Simulation summary

Formula, Symmetry, Case, Method, Result
CaMnIrSi2, I-4m2, 193Ir Mössbauer effect, r2SCAN, QS(Ir) 0.66 mm/s; Vzz(Ir) 4.26 ×10²¹ V/m²; Ir-site field-gradient asymmetry parameter 0.00
IrTe5, C2/m, 193Ir Mössbauer effect, r2SCAN+rVV10, QS(Ir) 1.65 mm/s; Vzz(Ir) 9.64 ×10²¹ V/m²; Ir-site field-gradient asymmetry parameter 0.84
Ca2Pd3Au, R-3m, 197Au Mössbauer effect, r2SCAN, QS(Au) -3.27 mm/s; Vzz(Au) -30.8 ×10²¹ V/m²; Au-site field-gradient asymmetry parameter 0.00
BaPt3Au2, P6/mmm, 197Au Mössbauer effect, r2SCAN, QS(Au) -3.41 mm/s; Vzz(Au) -32.2 ×10²¹ V/m²; Au-site field-gradient asymmetry parameter 0.00
BaAuInSn2, I4mm, 197Au Mössbauer effect, r2SCAN, QS(Au) -0.66 mm/s; Vzz(Au) -6.20 ×10²¹ V/m²; Au-site field-gradient asymmetry parameter 0.00
LaRhIrSnP, P4/nmm, 193Ir Mössbauer effect, r2SCAN, QS(Ir) 0.38 mm/s; Vzz(Ir) 2.45 ×10²¹ V/m²; Ir-site field-gradient asymmetry parameter 0.00
SrCoAuP, P4/nmm, 197Au Mössbauer spectrum, r2SCAN, QS(Au) 4.24 mm/s; Vzz(Au) 40.0 ×10²¹ V/m²; Au-site field-gradient asymmetry parameter 0.00
Sc3Ir2Ga9, Immm, 193Ir Mössbauer effect, r2SCAN, QS(Ir) -1.55 mm/s; Vzz(Ir) -9.10 ×10²¹ V/m²; Ir-site field-gradient asymmetry parameter 0.80
ScRhIr6, Fm-3m, 193Ir Mössbauer effect, r2SCAN, QS(Ir) 1.10 mm/s; Vzz(Ir) 6.26 ×10²¹ V/m²; Ir-site field-gradient asymmetry parameter 0.95
Ti2Pd9Au, P4/mmm, 197Au Mössbauer effect, r2SCAN, QS(Au) 0.59 mm/s; Vzz(Au) 5.59 ×10²¹ V/m²; Au-site field-gradient asymmetry parameter 0.00
RbIrCdIn2, P4/mmm, 193Ir Mössbauer effect, r2SCAN, QS(Ir) -0.08 mm/s; Vzz(Ir) -0.53 ×10²¹ V/m²; Ir-site field-gradient asymmetry parameter 0.00
La3Ni2IrZn3, P-62m, 193Ir Mössbauer effect, r2SCAN, QS(Ir) -0.08 mm/s
IrAgZn4, C2/m, 193Ir Mössbauer effect, r2SCAN, QS(Ir) 2.63 mm/s; Vzz(Ir) 15.0 ×10²¹ V/m²; Ir-site field-gradient asymmetry parameter 0.93
CoAuSn4, P4/mmm, 197Au Mössbauer effect, r2SCAN, QS(Au) 0.00 mm/s; Vzz(Au) -0.01 ×10²¹ V/m²; Au-site field-gradient asymmetry parameter 0.00
LaPd2Au3, P6/mmm, 197Au Mössbauer effect, r2SCAN, QS(Au) -2.82 mm/s; Vzz(Au) -23.4 ×10²¹ V/m²; Au-site field-gradient asymmetry parameter 0.94
Na4IrSbO6, C2, 193Ir Mössbauer effect, r2SCAN, QS(Ir) 0.11 mm/s; Vzz(Ir) 0.74 ×10²¹ V/m²; Ir-site field-gradient asymmetry parameter 0.03
Y4AuTeSe2, P2/m, 197Au Mössbauer effect, r2SCAN+rVV10, QS(Au) 3.02 mm/s; Vzz(Au) 24.7 ×10²¹ V/m²; Au-site field-gradient asymmetry parameter 1
SrCaIrSi, R3m, 193Ir Mössbauer effect, r2SCAN+rVV10, QS(Ir) 2.83 mm/s; Vzz(Ir) 18.4 ×10²¹ V/m²; Ir-site field-gradient asymmetry parameter 0.00
YIr4Si2, P42/mnm, 193Ir Mössbauer spectrum, r2SCAN, QS(Ir) -2.33 mm/s; Vzz(Ir) -14.7 ×10²¹ V/m²; Ir-site field-gradient asymmetry parameter 0.40
Ni3Ir2Cu, Fddd, 193Ir Mössbauer spectrum, r2SCAN, QS(Ir) 0.19 mm/s; Vzz(Ir) 1.08 ×10²¹ V/m²; Ir-site field-gradient asymmetry parameter 0.91
Ca3Au2As, P-3m1, 197Au Mössbauer effect, r2SCAN, QS(Au) -0.14 mm/s; Vzz(Au) -1.36 ×10²¹ V/m²; Au-site field-gradient asymmetry parameter 0.00
AgIrBr4, C2/m, 193Ir Mössbauer spectrum, r2SCAN+rVV10, QS(Ir) -2.51 mm/s; Vzz(Ir) -16.0 ×10²¹ V/m²; Ir-site field-gradient asymmetry parameter 0.33
LaAu3Al, P6_3/mmc, 197Au Mössbauer effect, r2SCAN, QS(Au) -2.32 mm/s; Vzz(Au) -21.7 ×10²¹ V/m²; Au-site field-gradient asymmetry parameter 0.23
Au3HfTe4, P-43m, 197Au Mössbauer effect, r2SCAN+rVV10, QS(Au) -0.93 mm/s; Vzz(Au) -8.77 ×10²¹ V/m²; Au-site field-gradient asymmetry parameter 0.00